First-principles data

Ca3Mg3N4 (space group C2); DFT (PBEsol) (remark: doubtful: the cell and its end members may not have kept one structure); ΔE_mix vs. R-3c Ca3N2 and R-3c Mg3N2 63.35 meV/atom